SevenNet-l3i5 (machine-learned potential) gives a neutral vacant N site (site 1 of 2) in phenacite-type germanium nitride (Ge-rich limit, 28-atom supercell) a formation energy E<sub>f</sub> of 1.64 eV.

r2SCAN meta-GGA gives a neutral vacant Al site in Li<sub>2</sub>GaAlO<sub>4</sub> [C2/m, #12] (supercell size: 32 atoms, reference: pure elements) (remark: doubtful: it includes the strain energy of another functional's geometry) a formation energy E<sub>f</sub> of 12.51 eV.

DFT-LDA predicts that a neutral vacant N site (next to 4 Ga) in ordered In<sub>0.2</sub>Ga<sub>0.8</sub>N [I-4, #82] (supercell size: 30 atoms, reference: pure elements) (remark: doubtful: it includes the strain energy of another functional's geometry) has a formation energy E<sub>f</sub> of 4.04 eV.

DFT (PBEsol) gives a neutral vacant Ni site in NiS (nickel(II) sulfide) [P4<sub>2</sub>/mmc, #131] (S-rich limit, 32-atom supercell) a formation energy E<sub>f</sub> of 0.89 eV.

vdW-DF-cx gives a neutral H interstitial in Cu6GaSn [P-6m2] (24-atom cell, from the pure elements) (remark: doubtful: it includes the strain energy of another functional's geometry) a formation energy E<sub>f</sub> of 0.45 eV.

DFT (PBE) gives a neutral Fe-on-Bi antisite defect (site 1 of 2) in ScBi<sub>2</sub>FeO<sub>6</sub> [R3, #146] (supercell size: 30 atoms, reference: pure elements) a formation energy E<sub>f</sub> of 1.47 eV.

revPBE predicts that a neutral vacant N site in HfMoN<sub>2</sub> [P-6m2, #187] (supercell size: 36 atoms, reference: pure elements) (remark: doubtful: it includes the strain energy of another functional's geometry) has a formation energy E<sub>f</sub> of 0.45 eV.

DFT (PBEsol) predicts that a neutral Sc-on-In antisite defect in YSc<sub>2</sub>In<sub>2</sub>N<sub>5</sub> [C2/m, #12] (supercell size: 30 atoms, reference: pure elements) has a formation energy E<sub>f</sub> of -4.34 eV.

DFT (PBEsol) gives a neutral vacant Al site (site 2 of 5) in CuAl<sub>5</sub> [P-3m1, #164] (Al-rich limit, 48-atom supercell) (remark: doubtful) a formation energy E<sub>f</sub> of 0.88 eV.

DFT (PBEsol) predicts that a neutral vacant S site (next to 2 Nb and 1 W) in a sheet of NbWS<sub>4</sub> (supercell size: 36 atoms, reference: pure elements) (remark: doubtful: it includes the strain energy of another functional's geometry) has a formation energy E<sub>f</sub> of 2.90 eV.

rev-vdW-DF2 gives a neutral Te vacancy in MoSeTe [P-6m2] (24-atom cell, from the pure elements) a formation energy E<sub>f</sub> of 2.30 eV.

DFT (PBEsol) gives a neutral Cd interstitial in Mg2CdZn2O5 [Cm] (30-atom cell, from the pure elements) (remark: doubtful: it relaxed to a cell whose proportions differ from the given one's by over 8%) a formation energy E<sub>f</sub> of 2.48 eV.

MACE-MPA-0 (machine-learned potential) gives a neutral vacant Si site (next to 5 Si and 5 W) in W<sub>3</sub>Ge<sub>2</sub>Si<sub>4</sub> [Fmm2, #42] (supercell size: 27 atoms, reference: pure elements) a formation energy E<sub>f</sub> of 1.97 eV.

PET-OMat-S (machine-learned potential) predicts that a neutral vacant Mo site in ZrMo<sub>2</sub> [I4<sub>1</sub>/amd, #141] (-0.8% biaxial (001) strain, 24-atom supercell, Mo-rich conditions) has a formation energy E<sub>f</sub> of 2.82 eV.

PBE+D3(BJ) predicts that a neutral Se-on-S antisite defect in ordered GaSe<sub>0.5</sub>S<sub>0.5</sub> [P-6m2, #187] (supercell size: 72 atoms, reference: pure elements) has a formation energy E<sub>f</sub> of 0.30 eV.

MACE-MPA-0 (machine-learned potential) gives a neutral vacant Ir site in rutile-type iridium oxide (O-rich limit, 24-atom supercell) a formation energy E<sub>f</sub> of -0.01 eV.